1. OsAl in Pm-3m, free-standing 1.91 nm thick (110) film, 9 atomic layers, 300 K, current along [1-10]: PBEsol + non-self-consistent spin-orbit coupling on rescaled r²SCAN geometries (remark: not checked against measurements) ballistic-limit G/W (chemical potential shift Δμ = -0.2 eV) 21.7 G₀/nm, ballistic-limit G/W (chemical potential shift Δμ = -0.1 eV) 20.7 G₀/nm, ballistic-limit G/W (chemical potential shift Δμ = +0.1 eV) 19.6 G₀/nm, ballistic-limit G/W (chemical potential shift Δμ = +0.2 eV) 18.6 G₀/nm
2. niobium in Im-3m, self-supporting film (orientation (110), thickness 1.17 nm), thickness: 5 atomic layers, top-side adsorbate: ordered N at 6.4 atoms/nm², temperature: 300 K, transport direction: [1-1-1]: PBEsol on rescaled r²SCAN geometries (remark: not checked against measurements; functionals differ widely on its moments) ballistic conductance per unit width 15.8 G₀/nm, ballistic Landauer conductance per cross-sectional area G/A 1.06 ×10¹⁵ S/m², ballistic conductance per area normalized to the bulk value 0.551, fraction of bulk conductivity at the same constant scattering time 0.354, ballistic conductance normalized to the clean-film value in the same crystallographic direction 0.762
3. tantalum disilicide in P6_222, self-supporting film (orientation (0001), thickness 0.87 nm), at 300 K, for charge transport in the [11-20] direction in a slab of 4 atomic planes: r2SCAN (remark: not checked against measurements) ballistic-limit G/W (chemical potential shift Δμ = -0.2 eV) 6.64 G₀/nm, ballistic-limit G/W (chemical potential shift Δμ = -0.1 eV) 6.33 G₀/nm, ballistic-limit G/W (chemical potential shift Δμ = +0.1 eV) 6.84 G₀/nm, ballistic-limit G/W (chemical potential shift Δμ = +0.2 eV) 6.37 G₀/nm
4. Ag in Fm-3m, free-standing 1.19 nm thick (111) film, 5 atomic layers, with 6.9 O atoms/nm² adsorbed in an ordered layer on the top face, 300 K, current along [1-21]: r2SCAN (remark: not checked against measurements; magnetic here, unlike the bulk, perhaps spuriously) ballistic-limit G/W (chemical potential shift Δμ = -0.2 eV) 9.23 G₀/nm, ballistic-limit G/W (chemical potential shift Δμ = -0.1 eV) 9.76 G₀/nm, ballistic-limit G/W (chemical potential shift Δμ = +0.1 eV) 10.6 G₀/nm, ballistic-limit G/W (chemical potential shift Δμ = +0.2 eV) 10.3 G₀/nm
5. Co in P63/mmc, free-standing 0.79 nm thick (0001) film, 4 atomic layers, with 9.6 O atoms/nm² adsorbed in an ordered layer on the top face, 300 K, current along [1-100]: PBEsol (remark: not checked against measurements) ballistic conductance per unit width 10.7 G₀/nm, ballistic Landauer conductance per cross-sectional area G/A 1.04 ×10¹⁵ S/m², ballistic conductance per area normalized to the bulk value 0.960, fraction of bulk conductivity at the same constant scattering time 0.621, relative contribution of the majority spin channel to the total ballistic conductance 38 %
6. nickel monosilicide in Pnma, self-supporting film (orientation (001), thickness 1.11 nm), 16 atomic layers thick, terminated on each side by Si 0.59 Å above the next Ni plane before relaxation, ordered top-side Cl adsorption at 5.9×10¹⁴ atoms/cm², [010] transport at 300 K: r2SCAN (remark: not checked against measurements) ballistic conductance per unit width 8.32 G₀/nm, ballistic Landauer conductance per cross-sectional area G/A 0.578 ×10¹⁵ S/m², ballistic conductance per area normalized to the bulk value 1.02, fraction of bulk conductivity at the same constant scattering time 0.848, ballistic conductance normalized to the clean-film value in the same crystallographic direction 1.11
7. zirconium nitride in Fm-3m, self-supporting film (orientation (111), thickness 3.04 nm), 23 atomic layers, Zr-terminated on both sides, T = 300 K, transport along [10-1]: PBEsol + non-self-consistent spin-orbit coupling on rescaled r²SCAN geometries (remark: not checked against measurements; functionals differ widely on its moments; run without spin, though it may be magnetic) ballistic-limit G/W (chemical potential shift Δμ = -0.2 eV) 25.3 G₀/nm, ballistic-limit G/W (chemical potential shift Δμ = -0.1 eV) 27.4 G₀/nm, ballistic-limit G/W (chemical potential shift Δμ = +0.1 eV) 28.4 G₀/nm, ballistic-limit G/W (chemical potential shift Δμ = +0.2 eV) 29.9 G₀/nm
8. PdSi in Pnma, free-standing 1.68 nm thick (100) film, 24 atomic layers, both faces Si-terminated and cut 0.97 Å above the next Pd layer, 300 K, current along [001]: PBEsol on rescaled r²SCAN geometries (remark: not checked against measurements) ballistic conductance per unit width 8.05 G₀/nm, ballistic Landauer conductance per cross-sectional area G/A 0.374 ×10¹⁵ S/m², ballistic conductance per area normalized to the bulk value 0.808, fraction of bulk conductivity at the same constant scattering time 0.478
9. TiSi2 in Fddd, free-standing 3.1 nm thick (111) film, with a the shortest axis and c the longest, 50 atomic layers, both faces Si-terminated and cut 0.28 Å above the next Si layer, 300 K, current along [1-10]: PBEsol on rescaled r²SCAN geometries (remark: not checked against measurements; partly reconstructed from the ideal cut) ballistic conductance per unit width 18.1 G₀/nm, ballistic Landauer conductance per cross-sectional area G/A 0.455 ×10¹⁵ S/m², ballistic conductance per area normalized to the bulk value 0.728, fraction of bulk conductivity at the same constant scattering time 0.436